First-principles data

Q: What does r²SCAN+rVV10 give for hexagonal V$_2$MoS$_6$ (vanadium molybdenum sulfide) [P$\bar{6}$m2]?
A: The net magnetization is 0.22 μB/atom.

Task: estimate the PBEsol result for hexagonal Sc$_3$Zr$_3$MnSb$_2$ (scandium zirconium manganese antimonide) [P$\bar{6}$2m] (at 1 GPa).
Answer: net magnetization 0.08 μB/atom